DFT results

According to DFT (r2SCAN), ScZrTi (P-3m1, #164) has a CIELAB lightness L* of 81, a CIE 1976 a* coordinate of 0.00, a colour coordinate b* of 2 and a CIELAB chroma C* of 2.
At the DFT (r2SCAN) level, Rb2NaIrH6 (Fm-3m) shows a highest NQR transition frequency for H of 0.065 MHz.
At the DFT (r2SCAN) level, SrAl(PO4)2 (P-3m1, #164) shows a net magnetization of 0.08 μB/atom.
According to DFT (r2SCAN), Y2NbB6 (P6/mmm, #191) has a mean net atomic charge of Y from Bader analysis of 1.62 e, a mean net atomic charge of Nb from Bader analysis of 1.29 e and a mean net atomic charge of B from Bader analysis of -0.75 e.